Task: estimate the HSE06 hybrid DFT result for a disordered solid solution of Hf0.35Zr0.65Se3 (P21/m, monoclinic).
Answer: theoretical bandgap 1.02 eV